Computed values

Task: estimate the PBE0@PBE result for zinc-blende GaAs in No. 216 (-3% biaxial strain parallel to (001), zero out-of-plane strain).
Answer: computed band gap 1.90 eV
In the lab, unstrained GaAs (F-43m) shows a band gap of 1.43 eV (bulk).